Computed values

| Crystal | Symmetry | Case | Theory | Mean distance to the nearest neighbour [Å] | Distance between the film's outermost nuclei [Å] | Shortest distance between two atoms [Å] |
|---|---|---|---|---|---|---|
| AgCuS | #63 | (100) surface plane, slab thickness = 7.8 Å | DFT (PBEsol) | 2.254 | 6.599 | 2.138 |